| crystal | symmetry | system | functional | result |
|---|---|---|---|---|
| tetragonal InPS4 | I-4, no. 82 | +1.5% uniaxial deformation along [001], cell otherwise fixed | GGA-PBEsol | total energy per atom referenced to zero strain 0.470 meV/atom; σ (uniaxial, tension positive) 0.480 GPa |
| B3 ZnO | - | uniaxially strained by -1.2% along [001] | GGA-PBEsol | total energy per atom referenced to zero strain 0.296 meV/atom; σ (uniaxial, tension positive) -0.632 GPa |
| TiRhCu | C2/c | +4.5% biaxial strain in the (010) plane, other dimensions held | MACE-MPA-0 (machine-learned potential) | total energy per atom referenced to zero strain 61.33 meV/atom; mean in-plane stress (negative in compression) 13.65 GPa |
| chalcopyrite CuInSe2 | I-42d | +1.6% uniaxial strain along [110] | r2SCAN meta-GGA | total energy per atom referenced to zero strain 1.238 meV/atom; σ (uniaxial, tension positive) 1.011 GPa |
| θ-Al2O3 | - | uniaxially strained by -1% along [010] | GGA-PBEsol | total energy per atom referenced to zero strain 1.030 meV/atom; σ (uniaxial, tension positive) -3.528 GPa |
| monoclinic SrCaAl2Si2O8F2 | C2, no. 5 | (010) plane strained biaxially by -2.25%, remaining dimensions unchanged | PET-OMAD-S (machine-learned potential) | total energy per atom referenced to zero strain 10.80 meV/atom; mean in-plane stress (negative in compression) -7.285 GPa |
| monoclinic Mg2V2O7 | C2/m, no. 12 | -0.5% isotropic strain within the (100) plane | r2SCAN meta-GGA | total energy per atom referenced to zero strain 0.322 meV/atom; mean in-plane stress (negative in compression) -0.856 GPa |
| SrO2 | Cmcm | +1.5% uniaxial strain along [001] | GGA-PBEsol | total energy per atom referenced to zero strain 1.725 meV/atom; σ (uniaxial, tension positive) 2.119 GPa |
| YNbO4 | P2/c | +1.2% uniaxial strain along [100] | CHGNet 0.3.0 (machine-learned potential) | total energy per atom referenced to zero strain 0.998 meV/atom; σ (uniaxial, tension positive) 2.060 GPa |
| TiMnRhGe | F-43m | -1.6% biaxial strain in the (001) plane | DFT-LDA | total energy per atom referenced to zero strain 8.855 meV/atom; mean in-plane stress (negative in compression) -7.103 GPa |
| cubic MnFe2Si | Fm-3m, no. 225 | uniaxially strained by -1.5% along [001] | PET-OMat-S (machine-learned potential) | total energy per atom referenced to zero strain 1.898 meV/atom; σ (uniaxial, tension positive) -3.729 GPa |
| MgZnO2 | P4/mmm | +0.5% uniaxial strain along [110] | PET-OMAD-S (machine-learned potential) | total energy per atom referenced to zero strain 0.142 meV/atom; σ (uniaxial, tension positive) 0.946 GPa |
| trigonal Ce2N2Se | P-3m1, no. 164 | -3% isotropic strain within the (0001) plane | PET-OMat-S (machine-learned potential) | total energy per atom referenced to zero strain 23.30 meV/atom; mean in-plane stress (negative in compression) -6.998 GPa |
| tetragonal Ga3AlP4 | P-4m2, no. 115 | +0.75% isotropic strain within the (001) plane | LAK | total energy per atom referenced to zero strain 1.271 meV/atom; mean in-plane stress (negative in compression) 1.168 GPa |
| tetragonal Sr2ScSbO6 | I4/m, no. 87 | -0.8% isotropic strain within the (110) plane | GGA-PBEsol | total energy per atom referenced to zero strain 1.790 meV/atom; mean in-plane stress (negative in compression) -2.819 GPa |
| spinel CdIn2O4 | Fd-3m, no. 227 | -2% isotropic strain within the (110) plane | PET-OMat-S (machine-learned potential) | total energy per atom referenced to zero strain 7.055 meV/atom; mean in-plane stress (negative in compression) -3.892 GPa |
| Ba2Y2O5 | C2/m | -3% uniaxial strain along [100] | BEEF-vdW | total energy per atom referenced to zero strain 5.697 meV/atom; σ (uniaxial, tension positive) -3.338 GPa |
| antifluorite Mg2C | - | (001) plane strained biaxially by +3%, remaining dimensions unchanged | vdW-DF3-opt1 | total energy per atom referenced to zero strain 18.02 meV/atom; mean in-plane stress (negative in compression) 7.535 GPa |
| orthorhombic SiGe | Fmmm, no. 69 | -1.5% isotropic strain within the (001) plane | GFN1-xTB (tight binding) | total energy per atom referenced to zero strain 4.043 meV/atom; mean in-plane stress (negative in compression) -1.788 GPa |
| rhombohedral KSr2O6I | R-3, no. 148 | -0.75% isotropic strain within the (11-20) plane | r2SCAN meta-GGA | total energy per atom referenced to zero strain 0.594 meV/atom; mean in-plane stress (negative in compression) -0.822 GPa |
| Hf3Fe2Ni | P4/mmm | +3% uniaxial strain along [100], other dimensions held | MACE-MPA-0 (machine-learned potential) | total energy per atom referenced to zero strain 9.780 meV/atom; σ (uniaxial, tension positive) 6.541 GPa |
| trigonal In4Ga2As3Sb3 | P3m1, no. 156 | uniaxially strained by +1% along [1-100] | HISS | total energy per atom referenced to zero strain 0.328 meV/atom; σ (uniaxial, tension positive) 0.631 GPa |
| vacancy-ordered double perovskite Rb2SnCl6 | Fm-3m, no. 225 | +2% uniaxial deformation along [001], cell otherwise fixed | r²SCAN+D3(BJ) | total energy per atom referenced to zero strain 0.856 meV/atom; σ (uniaxial, tension positive) 0.479 GPa |
| monoclinic Ga2AsSb | Cm, no. 8 | uniaxially strained by +3% along [100] | DFT-LDA | total energy per atom referenced to zero strain 7.575 meV/atom; σ (uniaxial, tension positive) 3.243 GPa |